DFT results

8H-silicon carbide, at 4 GPa by r²SCAN+D4 => calculated smallest direct gap 3.275 eV [observed: SiC (cubic, F-43m) at ambient pressure: smallest direct gap 6.0 eV (300 K)]
Si2N2O (Cmc21) by HSE06 => calculated smallest direct gap 6.578 eV